With DFT-PBEsol, we obtain for a phosphorus-for-germanium substitution (P_Ge) (site 2 of 7) in ordered Sn0.1875Ge0.4375Si0.375 in Cm (1 in 14) (remark: doubtful) a ΔE_sub of 0.22 eV.
With GAM, we obtain for ZrTiSn intermetallic in I4/mmm a calculated band gap of 0.00 eV.